monoclinic RbH5P2O8 (#15), holes by HSE06 + spin-orbit coupling (remark: The holes are so heavy that they may hop rather than move in bands, which the calculation assumes) => Seebeck coefficient at room temperature and a carrier concentration of 1e+18 cm⁻³ 814 uV/K, Seebeck coefficient at room temperature and a carrier concentration of 1e+19 cm⁻³ 615 uV/K, Seebeck coefficient at room temperature and a carrier concentration of 1e+20 cm⁻³ 416 uV/K, Seebeck coefficient at room temperature and a carrier concentration of 1e+21 cm⁻³ 215 uV/K
orthorhombic Cu2HgSnSe2S2 (#42), holes by HSE06 + spin-orbit coupling => Seebeck coefficient at room temperature and a carrier concentration of 1e+19 cm⁻³ 319 uV/K, Seebeck coefficient at room temperature and a carrier concentration of 1e+20 cm⁻³ 160 uV/K, Seebeck coefficient at room temperature and a carrier concentration of 1e+21 cm⁻³ 59 uV/K
orthorhombic C6H8BKN4 (#36), electrons by r²SCAN + spin-orbit coupling => Seebeck coefficient at room temperature and a carrier concentration of 1e+18 cm⁻³ -596 uV/K, Seebeck coefficient at room temperature and a carrier concentration of 1e+19 cm⁻³ -399 uV/K, Seebeck coefficient at room temperature and a carrier concentration of 1e+20 cm⁻³ -208 uV/K, Seebeck coefficient at room temperature and a carrier concentration of 1e+21 cm⁻³ -59 uV/K
Bi2Ti2O7 (C2/m), holes by HSE06 + spin-orbit coupling => Seebeck coefficient at room temperature and a carrier concentration of 1e+18 cm⁻³ 602 uV/K, Seebeck coefficient at room temperature and a carrier concentration of 1e+19 cm⁻³ 404 uV/K, Seebeck coefficient at room temperature and a carrier concentration of 1e+20 cm⁻³ 213 uV/K, Seebeck coefficient at room temperature and a carrier concentration of 1e+21 cm⁻³ 66 uV/K
bulk Janus 3R-MoSeS, electrons by r²SCAN + spin-orbit coupling (remark: The undoped crystal's own electrons and holes change the coefficient by 10 μV/K or more up to 10¹⁸ per cm³ at 900 K, and the second set's often at heavier doping and lower temperature too. Those values hang on the gap, and on giving electrons and holes the same relaxation time. r2SCAN usually makes a gap too narrow. HSE06 gives these bands a gap of 1.33 eV) => Seebeck coefficient at room temperature and a carrier concentration of 1e+18 cm⁻³ -616 uV/K, Seebeck coefficient at room temperature and a carrier concentration of 1e+19 cm⁻³ -420 uV/K, Seebeck coefficient at room temperature and a carrier concentration of 1e+20 cm⁻³ -239 uV/K, Seebeck coefficient at room temperature and a carrier concentration of 1e+21 cm⁻³ -95 uV/K
alpha-B (R-3m), electrons by r²SCAN + spin-orbit coupling => Seebeck coefficient at room temperature and a carrier concentration of 1e+18 cm⁻³ -647 uV/K, Seebeck coefficient at room temperature and a carrier concentration of 1e+19 cm⁻³ -449 uV/K, Seebeck coefficient at room temperature and a carrier concentration of 1e+20 cm⁻³ -257 uV/K, Seebeck coefficient at room temperature and a carrier concentration of 1e+21 cm⁻³ -93 uV/K
Ga2S3 (Imm2), electrons by r²SCAN + spin-orbit coupling => Seebeck coefficient at room temperature and a carrier concentration of 1e+18 cm⁻³ -328 uV/K, Seebeck coefficient at room temperature and a carrier concentration of 1e+19 cm⁻³ -148 uV/K, Seebeck coefficient at room temperature and a carrier concentration of 1e+20 cm⁻³ -47 uV/K
cubic Ba4O3 (#215), holes by HSE06 + spin-orbit coupling => Seebeck coefficient at room temperature and a carrier concentration of 1e+18 cm⁻³ 537 uV/K, Seebeck coefficient at room temperature and a carrier concentration of 1e+19 cm⁻³ 340 uV/K, Seebeck coefficient at room temperature and a carrier concentration of 1e+20 cm⁻³ 159 uV/K, Seebeck coefficient at room temperature and a carrier concentration of 1e+21 cm⁻³ 61 uV/K
SrBi2F8 (C2/m), holes by r²SCAN + spin-orbit coupling => Seebeck coefficient at room temperature and a carrier concentration of 1e+18 cm⁻³ 637 uV/K, Seebeck coefficient at room temperature and a carrier concentration of 1e+19 cm⁻³ 439 uV/K, Seebeck coefficient at room temperature and a carrier concentration of 1e+20 cm⁻³ 246 uV/K, Seebeck coefficient at room temperature and a carrier concentration of 1e+21 cm⁻³ 84 uV/K
monoclinic GaAl2(PO4)3 (#5), holes by r²SCAN + spin-orbit coupling (remark: The holes are so heavy that they may hop rather than move in bands, which the calculation assumes) => Seebeck coefficient at room temperature and a carrier concentration of 1e+18 cm⁻³ 786 uV/K, Seebeck coefficient at room temperature and a carrier concentration of 1e+19 cm⁻³ 587 uV/K, Seebeck coefficient at room temperature and a carrier concentration of 1e+20 cm⁻³ 389 uV/K, Seebeck coefficient at room temperature and a carrier concentration of 1e+21 cm⁻³ 189 uV/K
ZnInAlTe3Se (P1), holes by r²SCAN + spin-orbit coupling => Seebeck coefficient at room temperature and a carrier concentration of 1e+18 cm⁻³ 405 uV/K, Seebeck coefficient at room temperature and a carrier concentration of 1e+19 cm⁻³ 219 uV/K, Seebeck coefficient at room temperature and a carrier concentration of 1e+20 cm⁻³ 98 uV/K, Seebeck coefficient at room temperature and a carrier concentration of 1e+21 cm⁻³ 56 uV/K
monoclinic NaPb2IO6 (#14), electrons by HSE06 + spin-orbit coupling => Seebeck coefficient at room temperature and a carrier concentration of 1e+18 cm⁻³ -478 uV/K, Seebeck coefficient at room temperature and a carrier concentration of 1e+19 cm⁻³ -283 uV/K, Seebeck coefficient at room temperature and a carrier concentration of 1e+20 cm⁻³ -115 uV/K, Seebeck coefficient at room temperature and a carrier concentration of 1e+21 cm⁻³ -42 uV/K
trigonal La3Ga3Al2SnO14 (#150), electrons by HSE06 + spin-orbit coupling => Seebeck coefficient at room temperature and a carrier concentration of 1e+18 cm⁻³ -383 uV/K, Seebeck coefficient at room temperature and a carrier concentration of 1e+19 cm⁻³ -195 uV/K, Seebeck coefficient at room temperature and a carrier concentration of 1e+20 cm⁻³ -62 uV/K
cristobalite-type BPO4, holes by HSE06 + spin-orbit coupling => Seebeck coefficient at room temperature and a carrier concentration of 1e+18 cm⁻³ 819 uV/K, Seebeck coefficient at room temperature and a carrier concentration of 1e+19 cm⁻³ 621 uV/K, Seebeck coefficient at room temperature and a carrier concentration of 1e+20 cm⁻³ 423 uV/K, Seebeck coefficient at room temperature and a carrier concentration of 1e+21 cm⁻³ 231 uV/K
tetragonal LiUO2(AsO4)·4H2O (#85), holes by HSE06 + spin-orbit coupling (remark: The holes are so heavy that they may hop rather than move in bands, which the calculation assumes) => Seebeck coefficient at room temperature and a carrier concentration of 1e+18 cm⁻³ 743 uV/K, Seebeck coefficient at room temperature and a carrier concentration of 1e+19 cm⁻³ 545 uV/K, Seebeck coefficient at room temperature and a carrier concentration of 1e+20 cm⁻³ 346 uV/K, Seebeck coefficient at room temperature and a carrier concentration of 1e+21 cm⁻³ 141 uV/K
CaTiTeO6 (P312), electrons by r²SCAN + spin-orbit coupling => Seebeck coefficient at room temperature and a carrier concentration of 1e+18 cm⁻³ -503 uV/K, Seebeck coefficient at room temperature and a carrier concentration of 1e+19 cm⁻³ -308 uV/K, Seebeck coefficient at room temperature and a carrier concentration of 1e+20 cm⁻³ -134 uV/K, Seebeck coefficient at room temperature and a carrier concentration of 1e+21 cm⁻³ -40 uV/K